Simulation summary

formula & space group & case & functional & result \\
\hline
Ca3Y2O6 & C2/m & - & r²SCAN & formation enthalpy -3.42 eV/atom \\
AgTe3 & P4/mmm & - & r2SCAN+rVV10 & theoretical density 7.22 g cm⁻³; decomposition energy ΔEd (compound minus competing phases) 39 meV/atom; cohesive energy 2.66 eV/atom; DOS at EF 0.48 per eV per atom \\
NaPt3B & Pm-3m & (111)-oriented surface & r2SCAN+rVV10 & surface energy σ 1.70 J m-2 \\
YAuGe & P6_3mc & (10-13)-oriented surface & PBE & surface energy σ 1.11 J m-2 \\
B2 CoAl & Pm-3m & (110) surface & PET-MAD, on a structure that it relaxed and DFT didn't & ΔE_ads of Cl* (MLFF energy, MLFF-optimised geometry) -1.22 eV; OH adsorption energy from relaxation with a machine-learned potential -0.72 eV; ΔE_ads(Cl) − ΔE_ads(OH) (MLIP energies, MLIP-relaxed geometry) -0.50 eV \\
BiCd2O2(PO4) & Cmc2_1 & - & r²SCAN & theoretical minimum direct band gap 3.33 eV \\
PdAu5Cd & Cm & (112)-oriented surface & RPBE & ΔE_H (RPBE) 0.06 eV \\
CaHf2Pd2 & I4/mmm & - & r²SCAN & net magnetization 0.00 μB per atom \\